First-principles data

Ir₅Co (P4/mmm, no. 123)
functional: DFT-r2SCAN
magnetic moment: 0.00 μB per atom

Zr₂VB₄ (Immm, no. 71), -1.2% (001) biaxial strain
functional: DFT-PBEsol
remark: without LO-TO splitting
ω_max(Γ): 889 cm^-1

B2NP (P-4m2)
functional: PBEsol+D4
remark: doubtful
ε(0): 10.2

K₂CdSnS₄ (I-42m, no. 121), at a pressure of 4.5 GPa
functional: DFT-r2SCAN
ε(0): 8.0